DFT results

PET-OMat-S (machine-learned potential) gives Ni3Na2P2Cl2 (C2/c) a formation energy of -0.6 eV per atom.